DFT results

r2SCAN+rVV10 predicts that ordered LaSe0.75S0.25 [Pm-3m, #221] (remark: metallic, and in good metals electrons carry most of the heat) has an electronic thermal conductivity by Wiedemann Franz at 300 K (r2SCAN) of 33 W/(m K), a bulk over shear modulus of 2.14, a longitudinal sound speed of 4.51 km/s, a transverse sound speed of 2.42 km/s, a mean sound speed of 2.70 km/s, a Debye temperature of 267 K and a minimum lattice thermal conductivity of 0.57 W/(m K). r2SCAN meta-GGA predicts that EuTl2 [P6_3/mmc, #194] (remark: metallic, and in good metals electrons carry most of the heat) has an electronic thermal conductivity by Wiedemann Franz at 300 K (PBEsol) of 13 W/(m K), a bulk over shear modulus of 1.67, a longitudinal sound speed of 2.55 km/s, a transverse sound speed of 1.47 km/s, a mean sound speed of 1.63 km/s, a Debye temperature of 156 K and a minimum lattice thermal conductivity of 0.32 W/(m K).